Simulation summary

Q: What does optB88-vdW give for neutral Ta on the Mo site (Ta_{Mo}) in MoTaS2Se2 (R3m, No. 160) (24-atom cell, from the pure elements) (remark: doubtful: it includes the strain energy of another functional's geometry)?
A: The formation energy E_f is -0.65 eV.

Task: estimate the DFT-PBE result for neutral Sn on the Mn site (Sn_{Mn}) in C1b SnMnAu (24-atom cell, from the pure elements).
Answer: formation energy E_f 0.30 eV